First-principles data

Task: estimate the r2SCAN+rVV10 result for a surface Ag atom (bonded to 12 Ag; 2.3 Å below the surface's top heavy atom; one of 16 alike) of bare Ag(111) surface.
Answer: shortest Ag–Ag bond 2.87 Å and longest Ag-Ag bond distance 2.88 Å